MeNH2 adsorbed on bare Co(0001), molecularly adsorbed at 1.19 per nm² by rev-vdW-DF2 → shortest bond from adsorbate N to surface Co 2.08 angstrom